DFT results

At the DFT-PBEsol level, fcc Cu (perfect crystal) (minimal cell that admits no slip, under tension along the (551) plane normal at 0 K, no transverse strain or shear, positive stress means tension) shows a σn at ε = 33.75% of 23.0 GPa, a σn at ε = 34.5% of 22.9 GPa, a σn at ε = 36% of 22.9 GPa, a σn at ε = 39% of 22.8 GPa and a σn at ε = 42% of 22.5 GPa.